Formula & Symmetry & System & Theory & Remark & Result \\
\hline
RhAl & Pm-3m & vanadium replacing Al, element-rich limits at μ$_i$ = μ$_i$(pure element) or where a vacancy formation energy reaches zero, other compounds neglected & optB86b-vdW on r2SCAN geometries & not checked against measurements & solution energy of V under Rh-rich conditions, relative to bulk V -0.11 eV; solution energy of V under Al-rich conditions, relative to bulk V 1.62 eV \\
ScAl & Pm-3m & Sb on Sc's site & r2SCAN & not checked against measurements; may not be converged with the cell's size & Sb impurity formation energy, referenced to bulk Sb and bulk Sc 2.03 eV \\
Ir interstitial in a-GeO$_2$ & - & -1 charge state, Fermi level at the middle of the gap, averaged over supercells using the most stable site in each & DD-PBE0 on r2SCAN geometries & not checked against measurements; a learned potential made the glass & insertion energy relative to an isolated Ir atom -1.68 eV \\
Hf interstitial in a-Ru$_{46}$W$_{28}$N$_{26}$ & - & optimized from starting points in the largest free-volume pockets, avg. over sites & PBEsol on r2SCAN geometries & not checked against measurements; a learned potential made the glass & dissolution energy relative to bulk Hf -2.07 eV \\
Ta interstitial in hydrogenated amorphous silicon carbonitride (a-SiCN:H, 39 at.% H) & - & +2 charge state, Fermi level at the middle of the gap, averaged over supercells using the most stable site in each & DD-PBE0 on r2SCAN geometries & not checked against measurements; the glass is a bond-switching model; the glass settled further in some cells & insertion energy relative to an isolated Ta atom -3.83 eV \\
Ta$_2$AlC & P6$_3$/mmc & $\mathrm{Pt_{Ta}}$ & r2SCAN & not checked against measurements & Pt impurity formation energy, referenced to bulk Pt and bulk Ta 1.76 eV \\
NiAl & Pm-3m & Cr on Al's site, rich limits set by the pure elements or spontaneous vacancies, ignoring other compounds & PBEsol on r2SCAN geometries & not checked against measurements & solution energy of Cr under Ni-rich conditions, relative to bulk Cr 0.60 eV; solution energy of Cr under Al-rich conditions, relative to bulk Cr 1.72 eV \\
amorphous Na2Si2O5 & - & one Ar atom, at one cell's lowest site, centred 2.63 Å from the nearest atom of the undisturbed glass, closest contact Ar to Na 2.80 Å & r2SCAN on r2SCAN+rVV10 geometries & not checked against measurements; a learned potential made the glass & gas insertion energy E$_{ins}$ (w.r.t. the free gas, negative for binding) 0.31 eV \\
Ta$_2$N & P-31m & $\mathrm{Be_{i}}$ & PBEsol on r2SCAN geometries & not checked against measurements & dissolution energy of Be, referenced to bulk Be 2.26 eV \\
Ta4N3 & I4/mmm & Rh on Ta's site, vacancy-ordered rock-salt structure, the lowest of the inequivalent sites & PBEsol on r2SCAN geometries & not checked against measurements & Rh impurity formation energy, referenced to bulk Rh and bulk Ta 2.24 eV \\
Ti2N & P42/mnm & Zr on Ti's site & r2SCAN & not checked against measurements & Zr impurity formation energy, referenced to bulk Zr and bulk Ti 0.60 eV \\
Ni$_2$Si & Pnma & one P atom captured by the Si monovacancy, relative to the defect-free crystal, P adjacent to 9 Ni, PH$_3$ as P source and H$_2$ as by-product, pure Si as reservoir for the removed Si & RPBE on rescaled r2SCAN geometries & not checked against measurements & energy of solution ΔE$_{sol}$ (ZPE not included) 0.58 eV; energy of dissolution (r2SCAN ZPVE included) 0.41 eV \\
TaC & Fm-3m & $\mathrm{In_{Ta}}$, element-rich limits at μ$_i$ = μ$_i$(pure element) or where a vacancy formation energy reaches zero, other compounds neglected & PBEsol on r2SCAN geometries & not checked against measurements & solution energy of In under Ta-rich conditions, relative to bulk In 4.35 eV; solution energy of In under C-rich conditions, relative to bulk In 3.92 eV \\
single Rh impurity atom in densified SiO$_2$ glass & - & total cell charge 0, mean over cells of the lowest-energy site & r2SCAN+rVV10 on r2SCAN geometries & not checked against measurements; the glass is a bond-switching model & dissolution energy relative to bulk Rh 3.72 eV; insertion energy relative to an isolated Rh atom -2.07 eV \\
Mo3Si & Pm-3n & Hf on Si's site, rich limits set by the pure elements or spontaneous vacancies, ignoring other compounds & optB86b-vdW on r2SCAN geometries & not checked against measurements & solution energy of Hf under Mo-rich conditions, relative to bulk Hf 0.84 eV; solution energy of Hf under Si-rich conditions, relative to bulk Hf 2.06 eV \\
HfC & Fm-3m & $\mathrm{La_{Hf}}$, element-rich limits at μ$_i$ = μ$_i$(pure element) or where a vacancy formation energy reaches zero, other compounds neglected & r2SCAN & not checked against measurements & solution energy of La under Hf-rich conditions, relative to bulk La 4.42 eV; solution energy of La under C-rich conditions, relative to bulk La 2.97 eV \\
VC & Fm-3m & F at a vacancy trap on the V sublattice, F at V vacancy, 5 V and 10 C neighbours, host C displaced off lattice sites, vacancy formation included, F$_2$ gas and elemental V references & RPBE on rescaled r2SCAN geometries & not checked against measurements; run without spin, though r2SCAN would give the crystal moments & energy of solution ΔE$_{sol}$ (ZPE not included) 0.90 eV; energy of dissolution (r2SCAN ZPVE included) 0.92 eV \\
TiAlN$_2$ & I4$_1$/amd & $\mathrm{Ga_{Ti}}$, ordered alloy & PBEsol on r2SCAN geometries & not checked against measurements & Ga impurity formation energy, referenced to bulk Ga and bulk Ti 3.67 eV \\
HfN & Fm-3m & Ge on Hf's site, rich limits set by the pure elements or spontaneous vacancies, ignoring other compounds & PBEsol on r2SCAN geometries & not checked against measurements & solution energy of Ge under Hf-rich conditions, relative to bulk Ge 4.85 eV; solution energy of Ge under N-rich conditions, relative to bulk Ge 2.95 eV \\
extra W atom in OSG (SiCOH) with a CH3:Si ratio of 1:3 & - & total cell charge 0, mean over cells of the lowest-energy site & DD-PBE0 on r2SCAN geometries & not checked against measurements; the glass is a bond-switching model & insertion energy relative to an isolated W atom -1.87 eV \\
Y$_2$Si$_2$O$_7$ in non-crystalline form & - & one He atom, energetically preferred site in one glass model, centered 2.51 Å from the nearest atom of the unperturbed network, closest approach He–O at 2.54 Å & r2SCAN on r2SCAN+rVV10 geometries & not checked against measurements; a learned potential made the glass & gas insertion energy E$_{ins}$ (w.r.t. the free gas, negative for binding) 0.09 eV \\
Nb$_2$O$_5$ in non-crystalline form & - & one Kr atom, energetically preferred site in one glass model, centered 2.88 Å from the nearest atom of the unperturbed network, closest approach Kr–O at 2.97 Å & r2SCAN on r2SCAN+rVV10 geometries & not checked against measurements; a learned potential made the glass & gas insertion energy E$_{ins}$ (w.r.t. the free gas, negative for binding) 0.21 eV \\
W$_2$C & P-31m & $\mathrm{Y_{W}}$ & r2SCAN & not checked against measurements & Y impurity formation energy, referenced to bulk Y and bulk W 0.10 eV \\
WSi$_2$ & I4/mmm & one Cl atom captured by the W monovacancy, Cl coordinated by 5 Si, vacancy formation energy included, Cl referenced to Cl$_2$ gas and removed W to elemental W & RPBE on rescaled r2SCAN geometries & not checked against measurements; vacancy energies converge slowly with the cell's size in this crystal & energy of solution ΔE$_{sol}$ (ZPE not included) 5.90 eV; energy of dissolution (r2SCAN ZPVE included) 5.94 eV \\